Simulation summary

LiIr3 (Imm2, No. 44) | GGA-PBEsol (remark: not checked against measurements) | electron-phonon coupling parameter 0.444 | a-axis transport EPC constant 0.483 | λ_tr along the b axis 0.463 | λ_tr along the c axis 0.473 | ω_log 15.9 meV